[r2SCAN] tricobalt boride (021) surface (space group Pnma): work function Φ = 4.75 eV
[r2SCAN] SrCu9Si4 (001) surface (space group I4/mcm): work function Φ = 3.15 eV
[r2SCAN] Ti3InO (130) surface (space group Cmcm): work function Φ = 3.85 eV
[r2SCAN] NbAuAl2 (111) surface (space group P4/mmm): work function Φ = 4.62 eV
[r2SCAN] h-TiAl2 (010) surface: work function Φ = 4.32 eV
[r2SCAN] Tm3CdN (space group Pm-3m), (210) surface: work function Φ = 2.98 eV
[r2SCAN] Ag2Au5 (11-3) surface (space group C2/c): work function Φ = 4.84 eV
[r2SCAN] ruthenium trioxide (10-10) surface (space group P6_322): work function Φ = 7.03 eV